Computed values

| Crystal | Theory | Remark | Result |
|---|---|---|---|
| non-crystalline Se50Sb31As19 | DFT (r2SCAN) | a learned potential made the glass | dielectric constant κ (static) 29.018 |
| non-crystalline (CaO)0.575(Al2O3)0.277(SiO2)0.079(MgO)0.069 | r2SCAN+rVV10 | a learned potential made the glass | Cahill-Pohl lower limit to the thermal conductivity at 300 K 1.1 W m-1 K-1; κ_min (Cahill-Pohl, high-T limit) 1.3 W m-1 K-1; longitudinal acoustic (LA) sound velocity v_LA 6.44 km/s; transverse speed of sound 3.46 km/s |